Calculated properties

When a full inhibitor layer of aniline (bound by aniline + OH* → C6H6N* + H2O) on amorphous Ta<sub>2</sub>O<sub>5</sub> surface bearing 4.7 OH groups per nm² (grafting density 3.9 molecules/nm², 1.27 nm² simulation cell) is calculated with r²SCAN+rVV10 (remark: one patch of a glass that a learned potential made; the full layer is unfavourable at 200 °C and 100 Pa; the slab has a lower form), the mean length of the N-Ta bonds to the surface is 2.10 Å, the mean Bader charge of a molecule's largest adsorbed fragment is -0.52 e and the change in the cell's dipole moment from the uninhibited surface (positive if its positive end points outward) is -0.12 e Å.